RbCr₂SbTe₂ (P6̄m2)
functional: r2SCAN+rVV10
magnetic moment per atom: 0.00 μB/atom

Rb₂CuRhCl₆ (Fm3̄m)
functional: HSEsol
calculated direct band gap: 2.03 eV
theoretical density: 4.04 g cm⁻³
energy above the convex hull of competing phases: 37 meV per atom